Computed values

Within r2SCAN+rVV10, (benzene)(1,3-cyclohexadiene)ruthenium adsorbed on a full inhibitor layer of acetic acid (bound by AcOH + OH* → C2H3O2* + H2O; 0.7 per nm²) on amorphous SiO2 with a methylated surface, used as a model of SiOCH, having 2.8 Si-CH3 and 1.4 OH per square nanometer (1.45 nm² cell) (remark: one patch of a glass that a learned potential made; the slab may have a lower form) is found to have a minimum interatomic distance between H of the adsorbed molecule and Si of the substrate surface of 3.00 Å, a precursor Ru height above the top non-hydrogen atom of the undisturbed layer of 1.1 Å and a total Bader charge of the adsorbed molecule of 0.01 e.

Within PBEsol (partly with r2SCAN force constants) + T-matrix and Boltzmann transport, Fe replacing Ga (Fe_Ga) in beta-Ga2O3 (octahedral Ga site, neutral, 5 unpaired electrons, 1e20 defects/cm³) (remark: the same calculation in r2SCAN missed its lab check; leaves out scattering by the defect's spin or reorientation; the change in the bonds probably reaches beyond the atoms calculated; the longest shear waves are probably too slow) is found to have an average mass-only phonon-defect scattering rate at 1 THz of 0.0036 ns⁻¹.